Computed values

When zinc-blende MgTe (-2% [110] uniaxial strain) is calculated with PET-OMAD-S (machine-learned potential), the mean phonon thermal conductivity κph at a temperature of 300 K is 9.495 W m⁻¹ K⁻¹ and the mean phonon thermal conductivity κph at 300 K, excluding phonon-isotope scattering is 9.804 W m⁻¹ K⁻¹.